Simulation summary

| Crystal | Space group | Method | Remark | Result |
|---|---|---|---|---|
| BaCa6O(PO4)4 | R-3m | r2SCAN meta-GGA | - | electron effective mass in the ab plane 0.67 m_e; electron effective mass along the c axis 0.62 m_e |
| Cs3SbBr6 | P4_2/m | r²SCAN+rVV10 | - | VB1–VB2 splitting 0.00 eV |
| Y6Pd2S | P2_1/c | r2SCAN meta-GGA | - | ΔHf -0.9 eV per atom |
| Hf4Co4Ge7 | I4/mmm | r2SCAN meta-GGA | - | number of electrons in occupied 4p states per Ge atom 2.9; normalized first moment of the occupied Ge 4p projected density of states about EF -4.12 eV |
| CsIrHF6 | P1 | r2SCAN meta-GGA | - | me* (7° from [001]) 30 m_e |
| ScHf2InN | P4/mmm | r2SCAN meta-GGA | - | number of electrons in occupied 3d states per Sc atom 1.8; normalized first moment of the occupied Sc 3d projected density of states about EF -2.36 eV; number of electrons in occupied 5d states per Hf atom 2.9; normalized first moment of the occupied Hf 5d projected density of states about EF -2.69 eV; number of electrons in occupied 5s states per In atom 1.1; normalized first moment of the occupied In 5s projected density of states about EF -6.97 eV |
| C6H18N2O10Te2V2 | P2_1/c | HSE06 hybrid DFT | - | calculated direct gap Eg^dir 4.32 eV; calculated band gap with SOC 4.29 eV |
| AgCuF4 | P21/c | r2SCAN meta-GGA | - | compression modulus 51 GPa |
| Ba2Au3InBi4 | P-4m2 | r²SCAN+rVV10 | - | NN Au–Bi separation 2.79 Å; NN In–Bi separation 2.98 Å; NN Ba–Au separation 3.80 Å |
| YCoSn | P-62m | r2SCAN meta-GGA | - | Drude plasma frequency 1.76 eV; root-mean-square Fermi velocity 2.41 ×10⁵ m/s; bulk resistivity × electron mean free path 42.0 ×10⁻¹⁶ Ω m²; ωp,min 1.65 eV; maximum Drude plasma frequency 1.96 eV; ρλ along the most favorable axis 32.9 ×10⁻¹⁶ Ω m² |
| Ta5W4Zn | P4/mmm | r2SCAN meta-GGA | metallic, and in good metals electrons carry most of the heat | B/G ratio 3.22; vl 4.41 km/s; shear-wave speed cs 2.07 km/s; average elastic wave velocity vm 2.32 km/s; Debye temperature (ΘD) 271 K; minimum lattice contribution to the thermal conductivity 0.73 W m⁻¹ K⁻¹ |
| Y12Co5Sn | Immm | r2SCAN meta-GGA | - | Y 4d PDOS at EF (states/eV/Y atom) 0.44; Co 3d PDOS at EF (states/eV/Co atom) 0.35; Sn 5s PDOS at EF (states/eV/Sn atom) 0.011; Sn 5p PDOS at EF (states/eV/Sn atom) 0.18 |